Simulation summary

formula & system & theory & remark & ω_harm [cm⁻¹] \\
\hline
α-cristobalite SiO2(101) with 4.9 single silanols per nm² & band of the O-H stretch of OH bonded to Si (one mode per cell) at the reacting site after the step O-HfCl3* + MeNH2 → O-HfCl2(NHMe)* + HCl (earlier: HfCl4 binds at O-H and loses Cl as HCl), 1.6 nm² cell & rev-vdW-DF2 & such values missed their lab check in r2SCAN+rVV10; the product may have lower forms & 3696 \\